DFT results

When an O atom (of a hydroxyl; neighbours In at 2.10 Å (which has 4 O), In at 2.21 Å (6 O); H at 0.983 Å; 0.98 Å from the defect) at interstitial H (charge -1; as a hydroxyl; nearest metals In at 2.6 Å, In at 2.8 Å, In at 2.8 Å, In at 2.9 Å and Ga at 3.0 Å) in amorphous In-Ga oxide (In:Ga = 3:1) is calculated with LAK on r²SCAN geometries (remark: such values missed their lab check; a learned potential made the glass; the structure isn't a minimum in HSE06; it may ionize in a larger cell; metals trap two of the electrons, and in HSE06 such forms are almost never as stable as charge +1; includes a lasting rearrangement of the glass; the sign means little, as η is near 1), the oxygen-17 quadrupolar coupling C_Q is -5.49 MHz and the η (EFG) is 0.85.
When an O atom (bonded to 3 In and 1 Zn at 1.94 to 2.33 Å) in a-InGaZnO (In:Ga:Zn = 3:1:2) (quenched, defect-free, sample ID 7) is calculated with DFT (r2SCAN) (remark: such values missed their lab check; a learned potential made the glass), the oxygen-17 quadrupolar coupling C_Q is -3.39 MHz and the η (EFG) is 0.10.
We ran LAK on r²SCAN geometries on an O atom (bonded to 1 In, 1 Ga and 2 Zn; 3.51 Å from the defect) at interstitial H (charge +1; as a hydroxyl; nearest metals In at 2.6 Å, In at 2.6 Å, Ga at 2.8 Å, Zn at 3.1 Å and In at 3.1 Å) in low-density a-InGaZnO4 (ρ = 5.53 g/cm³) (remark: such values missed their lab check; a learned potential made the glass; includes a lasting rearrangement of the glass) and found that its oxygen-17 quadrupolar coupling C_Q is 2.95 MHz.
We ran LAK on r²SCAN geometries on an O atom (bonded to 3 In and 1 Zn at 1.91 to 2.25 Å) in a-InGaZnO (In:Ga:Zn = 2:2:1) (quenched, defect-free, sample ID 1) (remark: such values missed their lab check; a learned potential made the glass) and found that its oxygen-17 quadrupolar coupling C_Q is -2.63 MHz.